rhombohedral germanium telluride, W_{Ge} center / r2SCAN+rVV10 (remark: the spin is unsure) / unpaired-electron count n_unp at a net charge of +1 3
trigonal lithium niobate, Zn_{Li} center / r²SCAN / unpaired-electron count n_unp at a net charge of +1 0.0 / unpaired-electron count n_unp at a net charge of 0 1
diamond cubic silicon, Hf_{Si} center / r²SCAN / unpaired-electron count n_unp at a net charge of +2 0.0 / unpaired-electron count n_unp at a net charge of +1 1 / unpaired-electron count n_unp at a net charge of 0 0.0 / local magnetic moment on the Hf atom in charge state +1, within its PAW sphere 0.24 μB
indium antimonide-I, Cr_{In} center / r2SCAN+rVV10 / unpaired-electron count n_unp at a net charge of 0 3 / local magnetic moment on the Cr atom in charge state 0, within its PAW sphere 3.26 μB